Calculated properties

With HSE06, we obtain for the (10-10) surface of Zr6AlAs2 in P-62m (12.7 Å film) (remark: doubtful: it includes the strain energy of another functional's geometry) a surface energy of 1.79 J/m2. With MEAM (force field), we obtain for MnFe$_2$Ni$_3$ in P4/nmm, no. 129 a lowest optical phonon at the zone centre (negative if imaginary) of 83.14 cm⁻¹. Calculations on the (0001) surface of Ti3AsSe3 in P63/m (5.3 Å film) with PET-OMat-S (machine-learned potential) yield a surface energy of 0.80 J/m2. Calculations on the CmO$_2$ (111) surface in Fm$\bar{3}$m, no. 225 (film thickness 9.3 Å) with PBEsol+SOC yield a largest spin moment on one atom of 5.706 μB and a largest orbital moment on one atom, in size of 0.583 μB. With PBEsol, we obtain for the MgSc$_2$Pd$_3$ (10$\bar{1}$0) surface in P$\bar{3}$m1, no. 164 (film thickness 4.0 Å) a work function of 3.54 eV. In experiments on undoped SrCu2O2 (tetragonal, I41/amd), the band gap is 3.3 eV (direct). With DD-r2SCANH, we obtain for substitutional zirconium on the strontium site in SrCu$_2$O$_2$ in I4$_1$/amd, no. 141 (1 of 6 replaced) a calculated widest gap near the Fermi level of 1.465 eV and a calculated gap between filled and empty levels of 1.465 eV. Calculations on Mg substituting for Pt in PtCoO2 in R-3m (1 in 7) with r²SCAN yield a density of states within about 0.4 eV of the Fermi level of 0.099 states/eV per atom. With HSE06, we obtain for AgTl$_2$CrCl$_6$ in C2/m, no. 12 a calculated widest gap near the Fermi level of 2.829 eV, a calculated gap between filled and empty levels of 2.829 eV and a largest spin moment on one atom of 2.891 μB. With SCAN+rVV10, we obtain for Cu substituting for Ni in PdNiF6 in R-3 (1 in 4) (remark: doubtful: it includes the strain energy of another functional's geometry) a substitution energy of 1.78 eV. With r²SCAN, we obtain for a neutral vanadium-on-antimony antisite (next to 10 Ti) in Ti$_{10}$VSb$_5$ in C2, no. 5 (supercell size: 32 atoms) a density of states within about 0.4 eV of the Fermi level of 0.933 states/eV per atom. Calculations on Lu$_2$Sc$_2$CS$_3$ in Cmmm, no. 65 with revTPSS yield a density of states within about 0.4 eV of the Fermi level of 0.297 states/eV per atom. With r2SCAN+rVV10, we obtain for the (10-11) surface of Ni3Sn2 in R-3m (13.2 Å film) a work function of 4.59 eV.